According to DFT (r2SCAN), ilmenite-type MgSnO₃ has a calculated minimum direct energy gap of 3.74 eV.